DFT results

formula, space group, system, functional, remark, result
Y₆SnGeC₂, Fm3̄m, -, optB88-vdW, -, density of states within about 0.4 eV of the Fermi level 0.424 states/eV per atom; highest zone-centre vibration of the computed cell 498.7 cm⁻¹
VSe₂, R3̄m, -, PBEsol+SOC, -, "density of states within about 0.4 eV of the Fermi level 0.680 states/eV per atom; largest spin moment on one atom 0.715 μB; largest orbital moment on one atom, in size 0.009 μB"
HfTi₂Pt₉, P3̄m1, -, PBEsol, -, density of states within about 0.4 eV of the Fermi level 0.596 states/eV per atom; shear modulus (Hill average) 122.2 GPa; Young's modulus (Hill average) 317.5 GPa; highest zone-centre vibration of the computed cell 225.5 cm⁻¹; energy of mixing from TiPt3 and HfPt3 in the Pm-3m structure 8.295 meV/atom; Poisson's ratio (Hill average) 0.299
HfNb₃Si₂C₆, P3m1, -, WC, -, density of states within about 0.4 eV of the Fermi level 0.397 states/eV per atom
W₃NbSi₂C₆, P3m1, -, HSE06, -, density of states within about 0.4 eV of the Fermi level 0.365 states/eV per atom
Cu₄SnAs₁₀, R3m, lattice parameters set to Cu₄SnP₁₀ values, r²SCAN, -, density of states within about 0.4 eV of the Fermi level 0.134 states/eV per atom
LiSn, P2/m, -, rev-vdW-DF2, -, density of states within about 0.4 eV of the Fermi level 0.288 states/eV per atom
HfRu₂In, Immm, -, optB88-vdW, -, density of states within about 0.4 eV of the Fermi level 0.948 states/eV per atom
Ca₂Pd₂CoNiP₄, C222, -, BEEF-vdW, -, density of states within about 0.4 eV of the Fermi level 0.544 states/eV per atom; spin polarisation near the Fermi level -17.02 %; largest spin moment on one atom 1.002 μB; energy of mixing from CaPdNiP2 and CaPdCoP2 in the I-4m2 structure -0.356 meV/atom
WV₃S₈, P6̄m2, lattice parameters set to WMo₃S₈ values, rVV10, -, density of states within about 0.4 eV of the Fermi level 0.341 states/eV per atom; spin polarisation near the Fermi level -37.43 %; largest spin moment on one atom 0.815 μB
FrRbSeS₃, Cm, -, PBEsol, -, density of states within about 0.4 eV of the Fermi level 0.488 states/eV per atom; highest zone-centre vibration of the computed cell 529.9 cm⁻¹
9R-BaRuO₃, -, uniaxial strain ∥ [112̄0]: -2.4%, r2SCAN+SOC, "doubtful: the average over energy may be far from the value at the Fermi level itself, and can even change the other way", density of states within about 0.4 eV of the Fermi level 0.573 states/eV per atom